First-principles data

Ni$_3$Sr$_2$O$_8$ (C2/m) was studied in r2SCAN+rVV10, where its atomic volume equals 11.9 A^3/atom.